| Formula | Symmetry | Functional | Result |
|---|---|---|---|
| Ga2AlN2P | Imm2 | PBEsol | ΔE_f -0.5 eV/atom |
| Sc5TiAs6 | C2/m | BEEF-vdW | mean density of states in a window of roughly ±0.4 eV centred on E_F 0.330 states/eV per atom |